[HSE06+D3(BJ)] O vacancy near the interface of an amorphous Al2O3 layer on a WSe2 monolayer, at a depth of 4.3 Å in amorphous Al2O3 from interface 2, 3-fold coordinated by Al (remark: one site in one model; the defect moves or rebonds away from this site): net spin moment (charge state +2) = 0.00 μB, shortest distance across the vacancy, Al-Al (charge state +2) = 3.31 Å
[HSE] SiO2/GaN(1-100) interface with a nearby nitrogen vacancy, interface 1, 6.2 Å into GaN, 4×Ga coordination (remark: one site in one model): net spin moment (charge state +3) = 0.00 μB, shortest distance across the vacancy, Ga-Ga (charge state +3) = 3.83 Å